First-principles data

crystal & space group & theory & result \\
\hline
YHf2In4 & I4/mmm & r2SCAN & n(In 5p) per atom summed over filled states 2.2; mean energy of the filled indium 5p states measured from the Fermi level -2.87 eV \\
CsAg2Hg2F7 & I4/mmm & r2SCAN & n(F 2p) per atom summed over filled states 5.7; mean energy of the filled fluorine 2p states measured from the Fermi level -3.99 eV \\
Nb12Zn3Al & Pmmm & r2SCAN & n(Nb 4d) per atom summed over filled states 4.4; mean energy of the filled niobium 4d states measured from the Fermi level -1.88 eV; n(Zn 3d) per atom summed over filled states 9.9; mean energy of the filled zinc 3d states measured from the Fermi level -7.11 eV; n(Al 3p) per atom summed over filled states 2.2; mean energy of the filled aluminum 3p states measured from the Fermi level -2.61 eV \\
BaCaLa2Te4 & P2/m & r2SCAN+rVV10 & n(Ba 5p) per atom summed over filled states 6.0; mean energy of the filled barium 5p states measured from the Fermi level -14.46 eV; n(La 5d) per atom summed over filled states 2.2; n(La 4f) per atom summed over filled states 0.2; mean energy of the filled lanthanum 4f states measured from the Fermi level -2.43 eV; n(Te 5s) per atom summed over filled states 1.7 \\
Mg2Pd2AgZn5 & P4/mbm & r2SCAN & n(Pd 4d) per atom summed over filled states 9.6; mean energy of the filled palladium 4d states measured from the Fermi level -3.67 eV; n(Ag 4d) per atom summed over filled states 9.9; mean energy of the filled silver 4d states measured from the Fermi level -5.29 eV; n(Zn 3d) per atom summed over filled states 10; mean energy of the filled zinc 3d states measured from the Fermi level -7.69 eV \\
AgInGa4Te8 & C2 & r2SCAN+rVV10 & n(Ag 4d) per atom summed over filled states 9.9; centroid of the occupied Ag 4d PDOS (E_VBM = 0) -3.74 eV; n(In 5s) per atom summed over filled states 1.1; centroid of the occupied In 5s PDOS (E_VBM = 0) -6.35 eV; n(In 5p) per atom summed over filled states 1.7; n(Ga 4s) per atom summed over filled states 1.2 \\
Lu3Ni2Ge3 & Cmcm & r2SCAN & n(Ge 4s) per atom summed over filled states 1.3; mean energy of the filled germanium 4s states measured from the Fermi level -9.15 eV; n(Ge 4p) per atom summed over filled states 3.1; mean energy of the filled germanium 4p states measured from the Fermi level -3.18 eV \\
CsK3Mg2Sn2 & Pm & r2SCAN & n(Sn 5p) per atom summed over filled states 4.1; centroid of the occupied Sn 5p PDOS (E_VBM = 0) -0.79 eV \\
Ba2RuCuN & P4/mmm & r2SCAN+rVV10 & n(Ba 5p) per atom summed over filled states 6.0; mean energy of the filled barium 5p states measured from the Fermi level -13.42 eV; n(Ru 4d) per atom summed over filled states 7.2; mean energy of the filled ruthenium 4d states measured from the Fermi level -1.75 eV; n(Cu 3d) per atom summed over filled states 9.9; mean energy of the filled copper 3d states measured from the Fermi level -2.47 eV \\
Ba2RhAu & Amm2 & r2SCAN & n(Ba 5p) per atom summed over filled states 6.0; mean energy of the filled barium 5p states measured from the Fermi level -13.68 eV; n(Rh 4d) per atom summed over filled states 9.0; mean energy of the filled rhodium 4d states measured from the Fermi level -1.07 eV; n(Au 5d) per atom summed over filled states 9.8; mean energy of the filled gold 5d states measured from the Fermi level -4.53 eV \\
PdAg6Au5 & C2/m & r2SCAN & n(Pd 4d) per atom summed over filled states 9.5; mean energy of the filled palladium 4d states measured from the Fermi level -2.25 eV; n(Ag 4d) per atom summed over filled states 9.9; mean energy of the filled silver 4d states measured from the Fermi level -4.69 eV; n(Au 5d) per atom summed over filled states 9.8; mean energy of the filled gold 5d states measured from the Fermi level -4.31 eV \\
FeCm3O6 & Cmc21 & r2SCAN+U & n(O 2p) per atom summed over filled states 4.9; centroid of the occupied O 2p PDOS (E_VBM = 0) -3.03 eV \\
CaPd4B & Pnma & r2SCAN & n(Pd 4d) per atom summed over filled states 9.3; mean energy of the filled palladium 4d states measured from the Fermi level -3.05 eV; n(B 2p) per atom summed over filled states 2.3; mean energy of the filled boron 2p states measured from the Fermi level -4.67 eV \\
LaIrIn & C2/m & r2SCAN & n(In 5s) per atom summed over filled states 1.1; mean energy of the filled indium 5s states measured from the Fermi level -5.90 eV; n(In 5p) per atom summed over filled states 2.1; mean energy of the filled indium 5p states measured from the Fermi level -2.39 eV \\
EuAgMo2O8 & I-4 & r2SCAN & n(Mo 4d) per atom summed over filled states 3.4; centroid of the occupied Mo 4d PDOS (E_VBM = 0) -4.68 eV; n(O 2p) per atom summed over filled states 4.7; centroid of the occupied O 2p PDOS (E_VBM = 0) -3.02 eV \\
HfZrBi4 & P2/m & r2SCAN+rVV10 & n(Bi 6p) per atom summed over filled states 3.2; mean energy of the filled bismuth 6p states measured from the Fermi level -2.78 eV \\
La3Cu2AmO8 & P4mm & r2SCAN+U & n(Am 6d) per atom summed over filled states 1.2; mean energy of the filled americium 6d states measured from the Fermi level -3.86 eV; n(Am 5f) per atom summed over filled states 6.1; mean energy of the filled americium 5f states measured from the Fermi level -0.92 eV; n(O 2p) per atom summed over filled states 4.8; mean energy of the filled oxygen 2p states measured from the Fermi level -3.10 eV \\
SrCa5Mn4Ga2O16 & Pm & r2SCAN+U & n(O 2p) per atom summed over filled states 5.1; mean energy of the filled oxygen 2p states measured from the Fermi level -3.49 eV \\
Y4MgFe & C2/m & r2SCAN & n(Y 4d) per atom summed over filled states 2.2; mean energy of the filled yttrium 4d states measured from the Fermi level -1.19 eV; n(Fe 3d) per atom summed over filled states 6.8; mean energy of the filled iron 3d states measured from the Fermi level -2.42 eV \\
Sc6RhSn2 & P-62m & r2SCAN & n(Sc 3d) per atom summed over filled states 1.8; mean energy of the filled scandium 3d states measured from the Fermi level -1.54 eV; n(Rh 4d) per atom summed over filled states 8.4; mean energy of the filled rhodium 4d states measured from the Fermi level -2.88 eV; n(Sn 5s) per atom summed over filled states 1.4; mean energy of the filled tin 5s states measured from the Fermi level -7.79 eV \\
full-Heusler Ni2MnSn & - & r2SCAN & n(Ni 3d) per atom summed over filled states 9.0; mean energy of the filled nickel 3d states measured from the Fermi level -2.08 eV; n(Mn 3d) per atom summed over filled states 5.6; mean energy of the filled manganese 3d states measured from the Fermi level -3.14 eV; n(Sn 5s) per atom summed over filled states 1.4; mean energy of the filled tin 5s states measured from the Fermi level -8.88 eV \\
Sr2SnVO6 & P21/c & r2SCAN+U & n(Sn 5s) per atom summed over filled states 0.6; centroid of the occupied Sn 5s PDOS (E_VBM = 0) -7.90 eV; n(Sn 5p) per atom summed over filled states 0.9; centroid of the occupied Sn 5p PDOS (E_VBM = 0) -5.26 eV; n(V 3d) per atom summed over filled states 2.9; centroid of the occupied V 3d PDOS (E_VBM = 0) -3.62 eV \\
K4HgAs2 & R-3m & r2SCAN+rVV10 & n(As 4p) per atom summed over filled states 4.6; centroid of the occupied As 4p PDOS (E_VBM = 0) -0.82 eV \\
Rb2BaCdBr6 & P21/c & r2SCAN+rVV10 & n(Br 4p) per atom summed over filled states 5.7; centroid of the occupied Br 4p PDOS (E_VBM = 0) -0.72 eV \\